DFT results

Ta2N in P-31m, Ni_Ta
functional: DFT-r2SCAN
Bader charge on Ni: -0.24 e
magnetic moment on the Ni atom: 0.0 μB
relaxation volume: -2.4 Å3
nearest Ni–N separation: 2.07 angstrom
nearest Ni–Ta separation: 2.61 angstrom

gas-phase dissociative ionization e⁻ + SnCl2(SMe2) → SnCl(SMe2)⁺ + Cl + 2 e⁻
functional: B2GP-PLYP-D3(BJ)//ωB97X-D3(BJ)
remark: not checked against measurements
thermochemical threshold at 0 K: 10.15 eV